Simulation summary

Q: What does r2SCAN+rVV10 shifted to the HSE06 gap give for the rubidium neodymium thulium telluride Rb₃Nd₂TmTe₆ in C2/m, No. 12 (remark: 4f levels left out)?
A: The calculated excess of the optical onset over the energy gap is 0.81 eV, the energy at which direct absorption first reaches 10 per micrometre is 2.83 eV, the absorption coefficient at 589 nm from direct transitions is 0.00 per μm and the ideal solar cell efficiency η (thickness L = 0.5 μm, direct absorption) is 5.6 %.

Q: What does r2SCAN shifted to the HSE06 gap give for K2Ag4Se3 in C2/m?
A: The calculated excess of the optical onset over the energy gap is 0.02 eV, the energy at which direct absorption first reaches 10 per micrometre is 1.92 eV, the absorption coefficient at 589 nm from direct transitions is 11 per μm and the ideal solar cell efficiency η (thickness L = 0.5 μm, direct absorption) is 19.3 %.

Task: estimate the r2SCAN+rVV10 shifted to the HSE06 gap result for RbBr₆Cl in P1, No. 1.
Answer: calculated excess of the optical onset over the energy gap 0.04 eV, energy at which direct absorption first reaches 10 per micrometre 3.19 eV, absorption coefficient at 589 nm from direct transitions 0.00 per μm and ideal solar cell efficiency η (thickness L = 0.5 μm, direct absorption) 3.9 %

Q: What does r2SCAN+U shifted to the HSE06 gap give for the lithium manganese iron oxide Li₄MnFeO₆ in C2, No. 5?
A: The calculated excess of the optical onset over the energy gap is 0.22 eV, the energy at which direct absorption first reaches 10 per micrometre is 2.02 eV and the ideal solar cell efficiency η (thickness L = 0.5 μm, direct absorption) is 12.2 %.